Formula	Symmetry	System	Method	Result	lab value
C15 TaCr2	-	(110) facet, spin-unpolarized	LDA	surface energy γ 3.67 J/m2	-
CsMnGaF7	C2	temperature: 300	Boltzmann equation in r2SCAN+U	mean relative phonon linewidth at 300 K (r2SCAN+U) 4.3 %; coherence fraction κ_C/κ_L at 300 K (r2SCAN+U, BTE) 47.81 %	-
WOI4	#87	(120) facet	r²SCAN	work function 5.69 eV	-
CsYHf2Te6	#36	-	HSE06	theoretical E_g^dir 1.75 eV	-
WSeS	P-3m1	-	r2SCAN+D4, from the elastic constants	longitudinal sound velocity v_l (polycrystalline average) 3.32 km s⁻¹; polycrystalline transverse sound velocity 1.91 km s⁻¹; Debye temperature (T_D) derived from the elastic tensor 173 K	-
Ti5Ge2Si	#140	-	r²SCAN	G 83 GPa; tensile modulus 210 GPa	-
HgTe5	#154	-	r2SCAN+rVV10	average volume per atom 33.3 Å3/atom	-
CdTe (cadmium telluride)	#181	-	r2SCAN+rVV10	a-axis lattice thermal conductivity at 300 K (r2SCAN, phonon BTE) 1.17 W/(m·K); b-axis lattice thermal conductivity at 300 K from the Boltzmann transport equation with r2SCAN 1.17 W/(m·K); lattice thermal conductivity κ_L in the c direction at 300 K from the phonon BTE with the r2SCAN functional 1.38 W/(m·K); Λ at κ_cum/κ_L = 0.5 (r2SCAN phonon BTE, 300 K) 13.4 nm; mean κ_lat at 300 K with no phonon–isotope scattering (r2SCAN phonon BTE) 1.25 W/(m·K); four-phonon contribution to the total scattering rate of heat-carrying phonons at 300 K (BTE, r2SCAN) 20.9 %	CdTe (F-43m): thermal conductivity = 0.06 W/(cm K), or 6 W/(m K) (300 K), thermal conductivity = 0.06 W/(cm K) (298 K, approximate value)